DFT results

rupture of the Si–O linkage of Si(OSiH₃)F₂-OSiH₃ (a molecular model of SiO₂) in water on attack by HO₂⁻ (whose O–O linkage stays intact), extra explicit waters: 3, etchant: 1 M, mechanism: associative | ωB97M-V/SMD//B3LYP-D4 (remark: this method missed its lab check; no saddle was found, so a constrained structure stands in for it) | ΔG_TS1 relative to the sum of the isolated reactants (Si–O bond making, T = 25 °C): 27.1 kJ/mol
model native oxide of Mo: a-MoO₃, 4.1 OH nm⁻², reaction Ru(tmm)(CO)3 → Ru(tmm)(CO)2* + CO (Ru(tmm)(CO)3 = tricarbonyl(trimethylenemethane)ruthenium) at a full inhibitor layer of acetic acid (bound by AcOH + OH* → C2H3O2* + H2O; 4.1 per nm²), 1.46 nm² periodic slab, gas held at 10 Pa | transition-state theory on HSE06-D3(BJ)//r2SCAN+rVV10 (remark: not checked against measurements; a structure isn't fully relaxed; one patch of a glass that a learned potential made; the reference layer relaxed to a lower form; with estimated vibrations) | Arrhenius activation energy for product desorption into the gas phase at 250 °C: 0.20 eV | log10 k in s⁻¹ for the product desorption step at 250 °C: 12.0
gaseous [InMe2(OtBu)]2 | PBE0-D3(BJ) | magnitude of the dipole moment: 0.15 D | HOMO energy level: -6.66 eV | calculated ε_LUMO − ε_HOMO: 6.21 eV | E_ZPVE: 1034.9 kJ/mol | standard entropy S° at 298 K: 732 J/(mol K) | harmonic wavenumber of the most intense infrared absorption: 978 cm-1
wurtzite AlN co-doped with B (8.33% of cation sites) and Y (8.33% of cation sites), 0 GPa, Al₄₀B₄Y₄N₄₈ quasirandom supercell, single configuration | PBEsol (remark: the same calculation in r2SCAN+rVV10 missed its lab check) | high-frequency dielectric constant perpendicular to the c axis: 5.01 | ε_∞ parallel to c: 5.13
gaseous Si(SiH3)3⁺, singlet, cation of: tris(silyl)silicon | ωB97X-D3(BJ) | Si-Si distance (center to ligand): 2.343 Å | smallest Si-Si-Si angle (at the central atom): 119 degrees | largest Si-Si-Si angle (at the central atom): 120 degrees
a free-standing (100) film of 5 cation layers cut from monoclinic (P21/c) HfO2, bare | r2SCAN+rVV10 (remark: not checked against measurements) | mean cation–O bond length for 2-coordinate O on the higher-vacuum-level side: 1.97 Å | average Bader charge of O bonded to 2 cations at the surface with the higher vacuum level: -1.21 e | mean cation–O bond length for 4-coordinate O on the higher-vacuum-level side: 2.23 Å | average Bader charge of O bonded to 4 cations at the surface with the higher vacuum level: -1.38 e
bixbyite In₂O₃, Al-on-In substitution, 6-coordinate In site, mean In–O bond length 2.19 Å, spin-only moments 1 μB (charge +1) and 0 μB (charge 0), charge 0 in a higher-lying local minimum | HISS (remark: the carrier changes its orbital on the way; the host also self-traps holes; such barriers missed their lab check, and real ones can be far lower) | nonradiative hole capture barrier in the Marcus approximation, charge state 0 before capture: 0.03 eV
Pbca Hf₀.₅Zr₀.₅O₂ with 6.25% Sn cation-site substitution and 3.12% uncompensated O-site vacancies, 0 GPa, Hf₁₅Zr₁₅Sn₂O₆₂ quasirandom supercell, single configuration | r2SCAN (remark: not checked against measurements) | relative energy with respect to the ferroelectric Pca2_1 phase: -7.0 meV per formula unit